Simulation summary

Formula  Functional  Remark  Result
amorphous Ta0.5Ti0.32Bi0.18O2.16  r2SCAN+rVV10  a learned potential made the glass  density 7.009 g cm⁻³; modulus of elasticity 91.7 GPa; mean cationic coordination number ⟨CN⟩ 5.77; average bond distance 2.034 Å; E_form -2.88 eV atom⁻¹
amorphous Si0.49Al0.24La0.22Sr0.05O1.72  DFT (r2SCAN)  a learned potential made the glass  E_form -3.191 eV atom⁻¹
amorphous Ge35Se65  r2SCAN with HSE06's shift  a learned potential made the glass  real part of the refractive index at 1550 nm 2.540
amorphous As50Sb5Sn15Te30  r2SCAN with HSE06's shift  a learned potential made the glass; this method failed a lab check: Tauc gap, between like materials  calculated E_g (Tauc) 0.268 eV